Computed values

When C<sub>6</sub>H<sub>10</sub>Cu<sub>4</sub>I<sub>4</sub>N<sub>8</sub>S<sub>2</sub> [#2] is calculated with r2SCAN+rVV10, the electric field gradient (EFG) V<sub>zz</sub> at sulfur nuclei is -26.6 ×10²¹ V/m², the EFG asymmetry parameter η at the S site is 0.73, the magnitude of C<sub>Q</sub>(S) is 44.6 MHz and the maximum sulfur nuclear quadrupole resonance (NQR) frequency is 24.2 MHz.